Simulation summary

Heusler SnNi<sub>2</sub>V [Fm-3m, No. 225]
functional: PBEsol+SOC
net magnetic moment μ: 0.17 μB per atom

Ag<sub>4</sub>Sr [I4/mmm, No. 139]
functional: TM
remark: doubtful: it includes the strain energy of another functional's geometry
E<sub>f</sub>: -0.02 eV atom⁻¹

CrCoF<sub>6</sub> [R-3, No. 148], lattice fixed to that of CoWF<sub>6</sub>
functional: PBEsol+DMFT
largest local d moment surviving at long times in the paramagnet: 3.876 Bohr magnetons
largest unscreened (instantaneous) d-shell local moment: 3.892 Bohr magnetons

BiSbO4 [P1]
functional: DFT (r2SCAN)
mass per unit volume: 8.048 g/cm³
mean nearest-neighbour distance: 2.027 Å
lattice constant a: 5.007 Å
lattice constant b: 5.506 Å
cell length c: 6.578 Å
average distance from Bi to its 4 nearest neighbors: 2.179 Å